First-principles data

Rb2NaIrCl6 [P-3m1, no. 164], (11-20) facet, d_slab = 7.0 Å by r²SCAN → surface energy 0.17 J/m^2
Ta2WMoS8 [P3m1], Sb substituting for Ta (site 1 of 2), 1 in 6 by LDA (remark: doubtful: it includes the strain energy of another functional's geometry) → substitution energy E_sub 5.19 eV
K2SrSnBr6 [R3, no. 146] by HSE06 → a-axis lattice constant 8.051 Å, length of lattice vector c 20.60 Å
NbTa2NiAl8 [Fmmm] by r²SCAN → cell volume per atom 15.4 A^3/atom
Ba5InAl5 [P-6m2, no. 187], Ga atom occupying an Al lattice site (4-fold site), site fraction 1/15 by r²SCAN (remark: doubtful: the cells may differ in a second way, such as a distortion that only some of them made, so their differences needn't come from the stated change) → a-axis lattice constant 6.143 Å, length of lattice vector c 11.21 Å, average distance from the dopant site to its 4 nearest neighbors 2.662 Å, relative variation of the volume per atom 0.608 %
MgLa4Ag2Zn [C2/m, no. 12] by PBEsol → cell volume per atom 26.9 A^3/atom
Pd8Cu2In [C2/m, no. 12], (100) facet, d_slab = 13.2 Å by PBEsol (remark: doubtful) → density of states within about 0.2 eV of the Fermi energy 0.948 states/eV per atom
β-Ti3Au [Pm-3n, no. 223], As atom occupying an Au lattice site, site fraction 1/8 by r²SCAN → a-axis lattice constant 5.076 Å, average distance from the dopant site to its 12 nearest neighbors 2.845 Å, relative variation of the volume per atom -0.460 %
ZrSiC2 [P3m1, no. 156], neutral vacant C site (4-fold site), 36 atoms/cell by r²SCAN+D3(BJ) → largest local magnetic moment (spin contribution) 0.000 μB
WMoS3Te [Cm, no. 8], 2D sheet, 1-layer-thick film by HSE06@PBE (remark: doubtful) → EA 4.17 eV
NbO [Pm-3m, no. 221], Al atom occupying a Nb lattice site, site fraction 1/12 by r²SCAN → density of states within about 0.4 eV of the Fermi energy 0.317 states/eV per atom
In5N4P [R3m, no. 160], (11-20) facet, d_slab = 7.2 Å by HSE12 → calculated minimum direct energy gap 1.170 eV
BaPdO3 [C2/m, no. 12], (110) facet, d_slab = 9.7 Å by SOGGA → ionization energy 3.60 eV
fcc Cu, Co at a substitutional site, dopant: Co, 3.7% by r²SCAN → spin polarisation in the vicinity of the Fermi level -6.44 %, net spin magnetic moment per cell 1.912 μB, largest local magnetic moment (spin contribution) 1.861 μB
Fe2Ni3Cu [P4/mmm], (110) surface, 5.3 Å film by HSE06 (remark: doubtful) → spin polarisation in the vicinity of the Fermi level 17.81 %
MnFeAl2, (110) slab, thickness ≈ 8 Å, Ru substituted for the outermost Fe by BEEF-vdW → net magnetization 0.88 μB/atom
MgHgTe2 [Pmn21] by PBEsol → directionally averaged hole effective mass (harmonic mean) 0.401 mₑ, modulus of rigidity (Hill average) 12.66 GPa, polycrystalline Young's modulus (Hill) 34.24 GPa, ν_VRH 0.352, longitudinal sound speed in the polycrystalline material 3.073 km s⁻¹
V6Mo [C2/m], (100) surface, 13.3 Å film by r²SCAN+SOC → work function φ 4.00 eV
Ca2Ni2Zn [Immm], (100) surface, 8.2 Å film by r²SCAN → average distance from each atom to its closest neighbor 2.539 Å, slab thickness d between the centres of the outermost atoms 6.551 Å, smallest interatomic separation 2.315 Å
SnGe7Se7Te [Pm, no. 6], neutral Ge antisite on the Se site (site 2 of 7), 32-atom cell, μi = μi(pure element) by HSE06 (remark: doubtful: it includes the strain energy of another functional's geometry) → formation enthalpy 2.22 eV
InAlS2 [I4/mcm], (100) surface, 7.8 Å film by HSE06 → EA 4.85 eV
KLi2F3 [I4/mmm, no. 139] by LDA → electron effective mass m* 0.61 mₑ
CdSe [P4_2/mnm, no. 136], (001) facet, d_slab = 4.3 Å by PBEsol → surface energy 0.32 J/m^2
ZrNb2VN4 [Pmm2, no. 25], Sb atom occupying a Nb lattice site (site 1 of 2), dopant: Sb, 12.5% by HSE06 → density of states within about 0.4 eV of the Fermi energy 0.267 states/eV per atom
SrNiSi2 [R-3m, no. 166], Sb atom occupying a Si lattice site, site fraction 1/16 by r²SCAN → density of states within about 0.4 eV of the Fermi energy 0.309 states/eV per atom
Y6ZnTe3S2 [C2/m, no. 12], Cl atom occupying a S lattice site, site fraction 1/6 by LDA → density of states within about 0.4 eV of the Fermi energy 0.455 states/eV per atom
ScNi2 [Fd-3m], Nb substituting for Sc, 1 in 8 by MACE-MPA-0 (machine-learned potential) → substitution energy E_sub 1.11 eV
Ti4InSbN2 [P-6m2, no. 187], (11-20) facet, d_slab = 7.9 Å by PBEsol → calculated bandgap 0.00 eV
KNa3H4S4 [P1, no. 1] by PBEsol → average bond length from Na to its 8 closest atoms 3.005 Å
Pt5Ni4 [C2/m, no. 12], (001) facet, d_slab = 7.6 Å by vdW-DF → work function φ 4.54 eV
TaIrAl [P-62m, no. 189], (10-10) facet, d_slab = 19.3 Å by HSE06 (remark: doubtful: it includes the strain energy of another functional's geometry) → surface energy 2.85 J/m^2
Y5SiSe4 [I4/m, no. 87] by r²SCAN+SOC (remark: doubtful: it includes the strain energy of another functional's geometry) → ΔHf -1.90 eV atom⁻¹